First-principles data

## a-InGaZnO4 at a low density of 4.75 g/cm³, Ga atom (bonded to 4 O at 1.81 to 1.91 Å) (the lower in coupling of 2 such), pristine, quenched model 1
r2SCAN with semicore states results
remark: such values missed their lab check; a learned potential made the glass
quadrupole coupling C_Q of ⁷¹Ga: -23.0 MHz